crystal	case	functional	remark	result
N2 adsorbed on the Mo(110) surface precovered with 5.3 × 10^14 CN/cm²	1.12 nm² cell	rev-vdW-DF2	-	q_Bader(ads) -1.22 e; ΔΦ (after minus before adsorption) 0.10 eV; wavenumber of the stiffest harmonic adsorbate mode 1243 cm^-1
aniline adsorbed on α-quartz SiO2(0001) with 9.7 geminal silanols per nm²	coverage 0.70 per nm², intact	r2SCAN+rVV10	-	total Bader charge summed over the adsorbate atoms, net of nuclear charge 0.09 e; adsorbate-induced shift of the vacuum level -0.52 eV
GaMe3 adsorbed on Ru(0001), with a full layer of H in fcc hollows	coverage 0.99 per nm², intact	r2SCAN+rVV10	-	total Bader charge summed over the adsorbate atoms, net of nuclear charge -0.02 e; change in surface work function due to the adsorbate -0.05 eV
PH3 on the fluorinated (001) surface of monoclinic HfO2 carrying 7.6 bridging F atoms per nm²	coverage 0.95 per nm², intact	r2SCAN+rVV10	one of several forms of this termination; the surface is metastable, as it has a lower form	total Bader charge summed over the adsorbate atoms, net of nuclear charge 0.12 e; adsorbate-induced shift of the vacuum level -0.73 eV
CH3O adsorbate on the Al/Rh-terminated RhAl(110) facet	-	rev-vdW-DF2	-	q_Bader(ads) -0.84 e; adsorption-induced work function change at a coverage of one adsorbate per 1.01 nm² -0.62 eV; wavenumber of the stiffest harmonic adsorbate mode 3031 cm^-1
Ir(CH3C(O)CC(CH3)O)(acac)2 adsorbed on Ir(111) precovered with 23.6 B per nm²	1.61 nm² cell, acac: acetylacetonate	rev-vdW-DF2	the surface itself rearranges; the layer rearranges into a higher form than its reference, and a lower one may exist; the search may have missed a lower arrangement of the layer	q_Bader(ads) -3.11 e; ΔΦ (after minus before adsorption) -1.33 eV; wavenumber of the stiffest harmonic adsorbate mode 3090 cm^-1
adsorbed F atom on Si(100)-2×1 with each dimer capped by one NH2 and one H and all NH2 groups along one side of the row	coverage 0.85 per nm²	r2SCAN+rVV10	a bond of the surface opens; some Bader basins are ill defined	total Bader charge summed over the adsorbate atoms, net of nuclear charge -0.89 e
Rh(CH3)(PF3)2 on Rh(111)	-	rev-vdW-DF2	-	q_Bader(ads) 0.02 e; adsorption-induced work function change at a coverage of one adsorbate per 1.57 nm² -0.01 eV; wavenumber of the stiffest harmonic adsorbate mode 3045 cm^-1